Crystal & Symmetry & Theory & Result \\
\hline
MnNi$_2$ & C2/m & r2SCAN+SOC & Mn orbital magnetic moment (spin quantization axis along [1 0 −0.16]) 0.014 μB; orbital magnetic moment of manganese with spins along the b axis 0.014 μB \\
BaCo$_4$LaP$_4$ & P4/mmm & r2SCAN+SOC & orbital moment per La atom (M ∥ c) -0.021 μB; orbital moment per Co atom (M ∥ c) 0.011 μB; orbital moment of Co for a-axis magnetisation 0.017 μB \\
BCo$_3$FeLa & P6/mmm & r2SCAN+SOC & orbital moment of Fe for a-axis magnetisation 0.057 μB \\
Co2FeGe & P4/mmm & r2SCAN+SOC & orbital moment per Fe atom (M ∥ c) 0.049 μB; orbital moment of Fe for a-axis magnetisation 0.052 μB \\
AlCo$_2$GaHf$_2$Ir$_2$ & P$\bar{4}$m2 & r2SCAN+SOC & orbital moment per Co atom (M ∥ c) 0.044 μB; orbital moment per Ir atom (M ∥ c) 0.024 μB; orbital moment of Co for a-axis magnetisation 0.043 μB; orbital moment of Ir for a-axis magnetisation 0.008 μB \\
AlCrV & I4mm & r2SCAN+SOC & orbital moment per Cr atom (M ∥ c) -0.007 μB; orbital moment of Cr for a-axis magnetisation -0.004 μB \\
Co$_3$Fe & P$\bar{1}$ & r2SCAN+SOC & Fe orbital magnetic moment (spin quantization axis along [0.11 1 0.37]) 0.052 μB; Fe orbital magnetic moment (spin quantization axis along [−0.49 0.11 1]) 0.053 μB \\
α-MoCl3 & C2/m & r2SCAN+SOC & Mo orbital magnetic moment (spin quantization axis along [1 0 −0.01]) -0.048 μB \\
BaMn2O3 & Immm & r2SCAN+SOC & Mn orbital magnetic moment (spin quantization axis along [−0.48 1 0]) 0.001 μB; orbital moment per Mn atom (M ∥ c) 0.002 μB \\
Mn$_3$RuTi$_2$ & P6$_3$/mmc & r2SCAN+SOC & orbital moment of Mn for a-axis magnetisation 0.008 μB; orbital moment of Ru for a-axis magnetisation -0.013 μB; orbital moment per Mn atom (M ∥ c) 0.006 μB; orbital moment per Ru atom (M ∥ c) -0.006 μB \\
Ir$_2$Ni$_8$Zn & C2/m & r2SCAN+SOC & Ir orbital magnetic moment (spin quantization axis along [0.35 0 1]) 0.091 μB; Ir orbital magnetic moment (spin quantization axis along [−0.65 0 1]) 0.112 μB \\
FePd6Bi & Fm-3m & r2SCAN+SOC & orbital magnetic moment of iron with spins along [1 1 $\bar{1}$] 0.075 μB; orbital magnetic moment of palladium with spins along [1 1 $\bar{1}$] 0.020 μB; orbital magnetic moment of iron with spins along [1 $\bar{1}$ 0] 0.061 μB \\
MnSnTe$_4$ & P2/m & r2SCAN+SOC & Mn orbital magnetic moment (spin quantization axis along [1 0 −0.01]) 0.053 μB \\
CrMnGaC & P-6m2 & r2SCAN+SOC & orbital moment per Cr atom (M ∥ c) -0.009 μB; orbital moment per Mn atom (M ∥ c) 0.010 μB; orbital moment of Cr for a-axis magnetisation -0.009 μB; orbital moment of Mn for a-axis magnetisation 0.010 μB \\
Al$_6$CrFe$_5$ & Cmmm & r2SCAN+SOC & orbital moment of Cr for a-axis magnetisation -0.004 μB; orbital magnetic moment of chromium with spins along the b axis -0.004 μB \\
CGaMn$_3$ & Pm$\bar{3}$m & r2SCAN+SOC & orbital moment per Mn atom (M ∥ c) 0.007 μB; orbital moment per Ga atom (M ∥ c) -0.002 μB; orbital moment of Mn for a-axis magnetisation 0.009 μB; orbital moment of Ga for a-axis magnetisation -0.001 μB \\
MnAl & P4/nmm & r2SCAN+SOC & orbital moment of Mn for a-axis magnetisation 0.012 μB; Mn orbital magnetic moment (spin quantization axis along [0 −0.72 1]) 0.011 μB \\
CaMn$_2$O$_6$Sr & I$\bar{4}$2m & r2SCAN+SOC & orbital moment per Mn atom (M ∥ c) -0.015 μB; orbital moment of Mn for a-axis magnetisation -0.016 μB \\
CuNiPdPt & I$\bar{4}$m2 & r2SCAN+SOC & orbital moment of Cu for a-axis magnetisation -0.004 μB \\
MgScTi & P4/nmm & r2SCAN+SOC & orbital magnetic moment of titanium with spins along [110] -0.013 μB \\
Fe$_2$Ni$_2$W & C2/m & r2SCAN+SOC & W orbital magnetic moment (spin quantization axis along [1 0 0.94]) 0.032 μB; Fe orbital magnetic moment (spin quantization axis along [1 0 0.94]) 0.059 μB; Ni orbital magnetic moment (spin quantization axis along [1 0 0.94]) 0.028 μB; W orbital magnetic moment (spin quantization axis along [0.03 0 1]) 0.017 μB; Fe orbital magnetic moment (spin quantization axis along [0.03 0 1]) 0.065 μB; Ni orbital magnetic moment (spin quantization axis along [0.03 0 1]) 0.027 μB \\
Co$_7$Hf$_2$ & Fmmm & r2SCAN+SOC & orbital moment of Hf for a-axis magnetisation -0.030 μB \\
FeNiP$_2$Y & I$\bar{4}$m2 & r2SCAN+SOC & orbital moment per Y atom (M ∥ c) -0.005 μB; orbital moment per Fe atom (M ∥ c) 0.034 μB; orbital moment of Y for a-axis magnetisation -0.007 μB; orbital moment of Fe for a-axis magnetisation 0.031 μB \\
CrTiV$_{14}$ & Cmmm & r2SCAN+SOC & orbital moment per Ti atom (M ∥ c) -0.011 μB; orbital moment per Cr atom (M ∥ c) -0.012 μB; orbital moment of Ti for a-axis magnetisation -0.012 μB; orbital moment of Cr for a-axis magnetisation -0.015 μB \\